DFT results

Task: estimate the r2SCAN+U result for SrCo3(P2O7)2 [P2_1/c, monoclinic].
Answer: field gradient Vzz (Sr) -4.03 ×10²¹ V/m², field gradient's asymmetry (Sr) 0.70, quadrupole coupling size (Sr) 29.7 MHz and highest NQR line (Sr) 4.75 MHz

Q: What does DFT-r2SCAN give for PdPt3 [I4/mmm]?
A: The interband ε2 (3 eV) is 11 and the interband ε2 (5 eV) is 4.4.